Simulation summary

We ran DFT (r2SCAN) on YSc4Ga5 (P4/mmm) and found that its volume-normalized absorption cross section of a small nanosphere in water (400–700 nm) is 13 μm²/μm³ and its volume-normalized absorption cross section of a small nanosphere in water (700–1350 nm) is 3.5 μm²/μm³.